Computed values

CH3C(N)NC(CH2)O/Cu(111) adsorption system
functional: rev-vdW-DF2
net Bader charge on the adsorbate: -1.24 e
work function change on adsorption (one adsorbate per 0.9 nm²): -0.15 eV
highest harmonic wavenumber of the adsorbate: 3070 cm-1

Me-amd adsorbed on Al/Ni-terminated NiAl(110) precovered with 5.3 Al(CH3) per nm², 0.94 nm² cell, Me-amd: N,N'-dimethylacetamidinate
functional: rev-vdW-DF2
remark: an adsorbed state may be short-lived
net Bader charge on the adsorbate: -0.80 e
work function change on adsorption: -0.49 eV
highest harmonic wavenumber of the adsorbate: 3082 cm-1

cyclo[CH(SiH)CHCHCHCH]* on Si-terminated tetragonal MoSi2(112)
functional: rev-vdW-DF2
remark: the surface itself rearranges
net Bader charge on the adsorbate: -2.19 e
work function change on adsorption (one adsorbate per 1.24 nm²): -0.32 eV
highest harmonic wavenumber of the adsorbate: 2966 cm-1

cyclo-C(C)CCHCHCH adsorption structure on Ru(0001)
functional: rev-vdW-DF2
net Bader charge on the adsorbate: -0.99 e
work function change on adsorption (one adsorbate per 1.02 nm²): -0.49 eV
highest harmonic wavenumber of the adsorbate: 3107 cm-1

iPrOH adsorbed on Ge(100)-(2×1), with one Cl on each dimer atom, coverage 0.78 per nm², intact
functional: r2SCAN+rVV10
net Bader charge on the adsorbate: -0.01 e
vacuum level shift on adsorption: -0.47 eV

SiH3SiH2SiH2 adsorbed on Si-terminated CoSi2(111) with 16.1 × 10¹⁴ atoms/cm² of predeposited Si, 1.12 nm² cell
functional: rev-vdW-DF2
net Bader charge on the adsorbate: 0.11 e
work function change on adsorption: -0.25 eV
highest harmonic wavenumber of the adsorbate: 2148 cm-1

SiBr2I adsorbed on Si-terminated TaSi2(10-12)
functional: rev-vdW-DF2
remark: some starts fell apart, so it may be short-lived
net Bader charge on the adsorbate: -0.47 e
work function change on adsorption (one adsorbate per 1.53 nm²): 0.14 eV
highest harmonic wavenumber of the adsorbate: 398 cm-1

SiH3SiH2SiH2(ads) on NbSi2(10-12) with Si termination
functional: rev-vdW-DF2
remark: some starts fell apart, so it may be short-lived
net Bader charge on the adsorbate: -0.58 e
work function change on adsorption (one adsorbate per 1.53 nm²): -0.27 eV
highest harmonic wavenumber of the adsorbate: 2125 cm-1

cyclo[C(CH2CH3)(SiCl)CHCHCHCH] adsorbed on RuSi(110) (CsCl structure) with mixed Ru/Si termination
functional: rev-vdW-DF2
net Bader charge on the adsorbate: -0.04 e
work function change on adsorption (one adsorbate per 0.97 nm²): -0.69 eV
highest harmonic wavenumber of the adsorbate: 3090 cm-1

HCOOH adsorbed on the Rh(111) surface precovered with 4.0 × 10^14 CH3C/cm², 1.01 nm² cell
functional: rev-vdW-DF2
net Bader charge on the adsorbate: -0.07 e
work function change on adsorption: -0.31 eV
highest harmonic wavenumber of the adsorbate: 2970 cm-1

NO adsorbed on Si-CH3-terminated a-SiO2 (4.1 Si-CH3 nm⁻²), coverage 0.69 per nm², intact
functional: r2SCAN+rVV10
remark: one small patch, and a learned potential made the glass; at best metastable, as a reacted form is lower in r2SCAN+rVV10
net Bader charge on the adsorbate: -0.02 e
vacuum level shift on adsorption: 0.02 eV
magnitude of the adsorbate's Hirshfeld spin moment: 0.98 μB

SiH4 adsorbed on bare In0.5Ga0.5As(110), coverage 0.69 per nm², intact
functional: r2SCAN+rVV10
remark: the alloy is an ordered stand-in
net Bader charge on the adsorbate: 0.00 e
vacuum level shift on adsorption: -0.18 eV

SiMe3Cl adsorbed on fluorinated monoclinic ZrO2(-111), with 18.0 F per nm², coverage 0.75 per nm², intact
functional: r2SCAN+rVV10
remark: the surface is metastable, as it has a lower form; a bond of the surface opens
net Bader charge on the adsorbate: 0.09 e
vacuum level shift on adsorption: -0.74 eV

atomic H adsorbed on Si(110), with one H on each top Si atom, coverage 0.80 per nm²
functional: r2SCAN+rVV10
remark: at best metastable, as a reacted form is lower in r2SCAN+rVV10; a bond of the surface opens
net Bader charge on the adsorbate: -0.67 e
vacuum level shift on adsorption: 0.05 eV
magnitude of the adsorbate's Hirshfeld spin moment: 0.02 μB

CH2NCH adsorbed on Si-terminated NiSi2(111)
functional: rev-vdW-DF2
remark: the surface itself rearranges
net Bader charge on the adsorbate: -1.71 e
work function change on adsorption (one adsorbate per 1.15 nm²): -0.31 eV
highest harmonic wavenumber of the adsorbate: 3019 cm-1

TiCl4 adsorbed on bare AlN(10-10), coverage 1.08 per nm², intact
functional: r2SCAN+rVV10
remark: partly dissociated, with a bond stretched by over 18%
net Bader charge on the adsorbate: -1.04 e
vacuum level shift on adsorption: 0.62 eV

pyridine adsorbed on hydroxylated bixbyite In2O3(111), with 3.4 bridging OH per nm², coverage 0.56 per nm², intact
functional: r2SCAN+rVV10
net Bader charge on the adsorbate: 0.06 e
vacuum level shift on adsorption: -0.30 eV

atomic H adsorbed on Mo(110) precovered with 5.3 CH3 per nm², 1.12 nm² cell
functional: rev-vdW-DF2
net Bader charge on the adsorbate: -0.44 e
work function change on adsorption: 0.02 eV
highest harmonic wavenumber of the adsorbate: 1282 cm-1

Ta((CH3)3CN)(N(CH3)2) adsorbed on N-terminated ε-TaN(10-11)
functional: rev-vdW-DF2
net Bader charge on the adsorbate: -0.40 e
work function change on adsorption (one adsorbate per 1.12 nm²): -1.01 eV
highest harmonic wavenumber of the adsorbate: 3024 cm-1

Cl2 on clean anatase TiO2(101), coverage 0.86 per nm², intact
functional: r2SCAN+rVV10
net Bader charge on the adsorbate: 0.03 e
vacuum level shift on adsorption: -0.26 eV

CHCHCHCHCH on Al/Rh-terminated RhAl(110)
functional: rev-vdW-DF2
net Bader charge on the adsorbate: -1.73 e
work function change on adsorption (one adsorbate per 1.01 nm²): -0.60 eV
highest harmonic wavenumber of the adsorbate: 3021 cm-1

HNMe2 adsorbed on bare α-Al2O3(0001), coverage 0.73 per nm², intact
functional: r2SCAN+rVV10
net Bader charge on the adsorbate: 0.03 e
vacuum level shift on adsorption: -0.73 eV

CHF3 adsorbed on hydroxylated rutile SnO2(110), with 4.7 terminal OH and 4.7 bridging OH per nm², coverage 0.78 per nm², intact
functional: r2SCAN+rVV10
net Bader charge on the adsorbate: -0.02 e
vacuum level shift on adsorption: 0.31 eV

SiI2OC(CH3)(CHC(CH3)(O)) adsorbed on Si-terminated IrSi(011) (axes b < a < c)
functional: rev-vdW-DF2
net Bader charge on the adsorbate: -0.95 e
work function change on adsorption (one adsorbate per 1.57 nm²): -0.17 eV
highest harmonic wavenumber of the adsorbate: 3064 cm-1